{"formula": "AlCoFe6Zr4", "sg": "No. 164", "xc": "DFT-r2SCAN", "maximum local magnetic moment [μ_B]": 2.50, "magnetic polarization J [T]": 0.00, "spin polarization ratio at the Fermi energy (absolute value) [%]": 0.00, "ferromagnetic stabilization energy relative to the lowest competing magnetic order [meV per magnetic atom]": -10}
{"formula": "Ga18In16EuGeAs36", "sg": "No. 6", "xc": "r²SCAN+rVV10", "remark": "the magnetic order is undecided", "maximum local magnetic moment [μ_B]": 6.69, "magnetic polarization J [T]": 0.04, "ferromagnetic stabilization energy relative to the lowest competing magnetic order [meV per magnetic atom]": 0.0}
{"formula": "MoTaZr6Sr8O24", "sg": "No. 2", "xc": "DFT-r2SCAN", "remark": "the magnetic order is undecided", "maximum local magnetic moment [μ_B]": 1.57, "magnetic polarization J [T]": 0.06}
{"formula": "2H-TaSe2", "xc": "r²SCAN+rVV10", "maximum local magnetic moment [μ_B]": 0.40, "magnetic polarization J [T]": 0.00, "ferromagnetic stabilization energy relative to the lowest competing magnetic order [meV per magnetic atom]": -23}
{"formula": "Hf3TiPo2", "sg": "Pmma", "xc": "r²SCAN+D4", "maximum local magnetic moment [μ_B]": 0.35, "magnetic polarization J [T]": 0.00, "spin polarization ratio at the Fermi energy (absolute value) [%]": 0.00, "ferromagnetic stabilization energy relative to the lowest competing magnetic order [meV per magnetic atom]": -6}
{"formula": "Fe4GeSi", "sg": "P4/nmm", "xc": "DFT-r2SCAN", "remark": "the magnetic order is undecided", "maximum local magnetic moment [μ_B]": 2.75, "magnetic polarization J [T]": 1.51, "spin polarization ratio at the Fermi energy (absolute value) [%]": 46, "ferromagnetic stabilization energy relative to the lowest competing magnetic order [meV per magnetic atom]": 0.0}
{"formula": "FeGeO3", "sg": "No. 1", "xc": "r²SCAN+U", "maximum local magnetic moment [μ_B]": 3.42, "magnetic polarization J [T]": 0.00, "ferromagnetic stabilization energy relative to the lowest competing magnetic order [meV per magnetic atom]": -5}
{"formula": "Pt3NiSi", "sg": "No. 51", "xc": "DFT-r2SCAN", "remark": "the magnetic order is undecided", "maximum local magnetic moment [μ_B]": 0.29, "magnetic polarization J [T]": 0.05, "spin polarization ratio at the Fermi energy (absolute value) [%]": 17, "ferromagnetic stabilization energy relative to the lowest competing magnetic order [meV per magnetic atom]": -1}
{"formula": "Ag3Ru2SbS6O24", "sg": "No. 1", "xc": "r²SCAN+U", "remark": "the magnetic order is undecided", "maximum local magnetic moment [μ_B]": 0.66, "magnetic polarization J [T]": 0.00, "ferromagnetic stabilization energy relative to the lowest competing magnetic order [meV per magnetic atom]": 0.0}
{"formula": "Re7TaTe8Se8Cl32", "sg": "No. 1", "xc": "HSE06+D3", "remark": "the magnetic order is undecided", "maximum local magnetic moment [μ_B]": 0.59, "magnetic polarization J [T]": 0.02, "ferromagnetic stabilization energy relative to the lowest competing magnetic order [meV per magnetic atom]": 27}
{"formula": "V19S36", "sg": "No. 1", "xc": "DFT-r2SCAN", "maximum local magnetic moment [μ_B]": 1.73, "magnetic polarization J [T]": 0.27, "ferromagnetic stabilization energy relative to the lowest competing magnetic order [meV per magnetic atom]": 5}
{"formula": "Ba4CoNb3O12", "sg": "R-3m", "xc": "DFT-r2SCAN", "remark": "the magnetic order is undecided", "maximum local magnetic moment [μ_B]": 2.47, "magnetic polarization J [T]": 0.02, "spin polarization ratio at the Fermi energy (absolute value) [%]": 29, "ferromagnetic stabilization energy relative to the lowest competing magnetic order [meV per magnetic atom]": 0.0}